Calculated properties

diamond cubic Si [Fd3̄m], B_Si–Fᵢ center, ground-state structure at each charge state q
functional: r²SCAN
minimum principal component of the elastic dipole tensor for q = 0 (positive = expansive): -7.7 eV
intermediate eigenvalue of the elastic dipole tensor in charge state 0 (positive for lattice expansion): -7.0 eV
highest principal component of the elastic dipole tensor, P_max (charge state 0, positive for expansion of the host): 5.7 eV

Mn solute atom in the Σ9 (114)/[11̄0] symmetric tilt GB of face-centred cubic Cu, one impurity atom per 1.08 nm²
functional: r²SCAN
remark: not checked against measurements
free surface segregation energy E_seg (bulk Cu substitutional reference, as-cleaved solute site, exothermic negative): -0.21 eV

cubic InP [F4̄3m], (110) antiphase boundary, after in-plane rigid-body translation from the ideal structure, 3% tensile strain normal to the plane, including work against the constant stress
functional: r²SCAN
excess volume per unit fault area, ΔV/A: 0.02 Å

gas-phase reaction LaI3 + H2O → LaI2(OH) + HI
functional: ωB97M(2)//PBE0-D3(BJ)
remark: not checked against measurements
heat of reaction at 298 K (ΔH, negative if exothermic): 32.2 kJ mol⁻¹

Sb_5 on single-layer WS₂, no chemical reaction with the support
functional: PBEsol
remark: the same calculation in r2SCAN+rVV10 missed its lab check
energy of the heaped or upright form less the flat-lying form: -1.08 eV

CsCl-type RuAl(110) with one adsorbed Ti atom per cell, 101 Å² surface cell
functional: r²SCAN
remark: not checked against measurements
share of surface-reflected electrons that conserve k∥: 0.67
interband reflection probability of electrons: 0.32

the gas-phase reaction MoCl5 + Si(NH2)(OSiH3)3 → Mo(NHSi(OSiH3)3)Cl4 + HCl, second reactant: a molecular model of an amino group on oxide; surface modeled: silicon oxynitride
functional: transition-state theory with Eckart tunneling on r2SCAN-D4//ωB97X-D3(BJ)
remark: not checked against measurements
log10 k_HPL at 100 °C (k in cm³/molecule/s): -18.1
log10 k_HPL at 200 °C (k in cm³/molecule/s): -17.9
log10 k_HPL at 300 °C (k in cm³/molecule/s): -17.7
log10 k_HPL at 400 °C (k in cm³/molecule/s): -17.6

elementary step SiClF* + * → SiF* + Cl* on TaSi₂(101̄2) with Si termination
functional: harmonic transition-state theory on optB88-vdW//rev-vdW-DF2
remark: the same calculation in rev-vdW-DF2 missed its lab check on barriers; the saddle is mainly another motion than the bond's breaking
log10(k1/s⁻¹), forward step, T = 200 °C: 8.4
log10(k1/s⁻¹), forward step, T = 300 °C: 9.0
log10(k1/s⁻¹), forward step, T = 400 °C: 9.5
log10 of the reverse rate coefficient in s⁻¹ per surface site at 300 °C, for unit coverages of the reacting species: 5.5

β-Si₃N₄(0001) with surface densities of 6.0 nm⁻² for NH₂ and 6.0 nm⁻² for NH, band of the antisymmetric Si-N stretch of N bonded to Hf and two Si (one mode per cell) at the reacting site before the step N-HfCl3* + NH3 → N-HfCl2(NH2)* + HCl (earlier: HfCl4 binds at N-H and loses Cl as HCl), 1.5 nm² supercell
functional: rev-vdW-DF2
remark: such values missed their lab check in r2SCAN+rVV10
ν̃_harm: 1014 cm^-1

orthorhombic HfZrO₄ [Cmmm], point defect P_O, Wyckoff 4g, CN = 1 (Hf) + 2 (Zr), ⟨d⟩ = 2.10 Å
functional: HSE06
remark: a further charge may be stable; not checked against measurements
highest thermodynamically stable charge state: 5 e
minimum stable charge q_min: -1 e

bare W(110) surface, tetraisopropoxohafnium adsorbed on a full inhibitor layer of aniline (bound by aniline → C6H6N* + ½ H2; 2.0 per nm²), less one molecule per cell,, 1.48 nm² surface unit cell
functional: r2SCAN+rVV10
nearest-neighbor distance from the molecule's O to surface W: 2.14 Å
nearest-neighbor distance from the molecule's Hf to surface W: 2.76 Å
vertical position of the precursor's Hf atom relative to the topmost non-hydrogen atom of the unperturbed layer, positive above: 0.1 Å
net charge of the adsorbed molecule by Bader charge analysis: -0.66 e

low-density amorphous InGaZnO₄ (5.24 g/cm³), O atom (bonded to 1 In, 2 Ga and 1 Zn; 3.49 Å from the defect) at an O vacancy holding one H (charge +1; as H on metal; the missing O was bonded to 1 Ga and 2 Zn; nearest metals Ga at 1.6 Å, Zn at 2.0 Å, Zn at 2.1 Å, Zn at 3.4 Å and Ga at 3.6 Å)
functional: HSE06 on r2SCAN geometries
remark: such values missed their lab check; a learned potential made the glass
C_Q(¹⁷O): 3.90 MHz

the gas-phase dissociative electron attachment e⁻ + CF3OCF=CF2 → CF3OCFCF⁻ + F, parent molecule: perfluoro(methyl vinyl ether)
functional: CCSD(T)//ωB97X-D3(BJ)
remark: not checked against measurements
thermochemical threshold Eth(0 K): 2.76 eV

an interstitial O2 molecule in amorphous In-Zn oxide (In:Zn = 1:1), at a site beside a void where it rests at charge 0 as a triplet O2 molecule, with O bonded to no metal, and O bonded to no metal
functional: HSE06 (relaxed in HSE06)
remark: a learned potential made the glass; not checked against measurements, and a related check on crystals missed; one site in one model
effective U parameter (correlation energy): -0.27 eV

the gas-phase reaction Al(C2H5)F2 → AlF2 + C2H5
functional: ωB97M(2)//PBE0-D3(BJ)
remark: not checked against measurements
ΔH_rxn at 298 K: 330.2 kJ mol⁻¹

α-cristobalite SiO2(101) with 4.9 single silanols per nm², reaction O-HfI3* + H2S → O-HfI2(SH)* + HI (co-reactant's ligand exchange; following O-H* + HfI4 → O-HfI3* + HI; the grafted Hf is bonded to one O and one OH of the surface), 1.63 nm² cell
functional: transition-state theory on HSE06-D3(BJ)//r2SCAN+rVV10
remark: r2SCAN+rVV10 missed its lab check on barriers; the products lie above the transition state
log10 k_ads→TS (k in s⁻¹) at 300 °C: 3.2
log10 k_ads→TS (k in s⁻¹) at 400 °C: 4.4